First-principles data

Calculations on interstitial H at the coincidence interface of tetragonal MoSi2(110) with β-Si3N4(0001) (0.53 nm² of interface per solute atom, surface cell ratio 3:1, relative rotation 29.9°, residual Si3N4 strain 3.1% / 2.8%) with PBEsol (remark: not checked against measurements; an idealized interface, with no sites tried inside the Si3N4) yield a lowest segregation energy relative to an interstitial site in bulk MoSi2 (negative = favored) of -1.79 eV.